Calculated properties

formula & symmetry & theory & magnetic moment [μ_B/atom] \\
\hline
Zr6VPb & Pm-3 & PBE & 0.00 \\